DFT results

(11-20) Cs4HgP2 surface (#166), 9.2 Å thick by PBEsol → calculated band gap 0.5 eV
HfPt4S2Se8 (#8), freestanding sheet, 1-layer slab by HSEsol → calculated band gap 1.4 eV
(10-11) Mn2Fe2Co surface (#166), 8.4 Å thick by PBEsol (remark: doubtful) → calculated band gap 0.0 eV
AlBN2 (#156) by HSE06@PBE → calculated band gap 5.5 eV
(100) MgSbSe2I surface (#12), 13.2 Å thick by r2SCAN → calculated band gap 1.2 eV
(110) Ca2Ag surface (#62), 7.1 Å thick by HSE06 → calculated band gap 0.0 eV
(11-20) Ge3C surface (#166), 3.6 Å thick by HSE06 → calculated band gap 0.5 eV
W2MoCrN4 (P-62m) by vdW-DF2 → calculated band gap 0.0 eV